Calculated properties

* aqueous [Ru(C3H3NS)(H2O)5]³⁺, octahedral, doublet, ligand bound by 1 ring N; ligand, in any protonation state: thiazole: B3LYP-D4/C-PCM with no outer waters oxygen–hydrogen bond length for the most positive hydrogen 0.975 Å, vibrational ZPE 492.2 kJ/mol, CN(Ru) 6
* [Zn(NH2OH)2(H2O)4]2+ in water, octahedral, singlet, ligand bound by 1 O on N and 1 amine N, protonated at O on N and amine N; ligand, in any protonation state: hydroxylamine: B3LYP-D4/C-PCM with no outer waters (remark: a structure keeps a stray imaginary mode) oxygen–hydrogen bond length for the most positive hydrogen 0.971 Å, vibrational ZPE 486.1 kJ/mol, CN(Zn) 6
* neutral complex [CoF2(OH)(H2O)3] in water, octahedral, S = 0: B3LYP-D4/C-PCM with no outer waters (remark: a closed shell was kept, though an open one is lower) oxygen–hydrogen bond length for the most positive hydrogen 0.975 Å, vibrational ZPE 248.2 kJ/mol, CN(Co) 6
* neutral complex [Zn(HO2)(OH)(H2O)3] in water, distorted trigonal bipyramidal, singlet, ligand bound by 1 O, protonated at O; ligand, in any protonation state: peroxide: B3LYP-D4/C-PCM with no outer waters oxygen–hydrogen bond length for the most positive hydrogen 0.972 Å, vibrational ZPE 266.0 kJ/mol, CN(Zn) 5